Simulation summary

When MoOBr* dissociation to MoBr* + O* over Si-precovered, Si-terminated Mo3Si(110) (17.7 adatoms/nm²) (simulation cell of 1.35 nm² in the surface plane) is calculated with RPBE//rev-vdW-DF2 (remark: this method puts whole depositions too far uphill; the surface itself rearranges; an adsorbed state may be short-lived; the search may have missed a lower arrangement of the layer), the reaction energy for separately adsorbed reactants and products is -0.75 eV.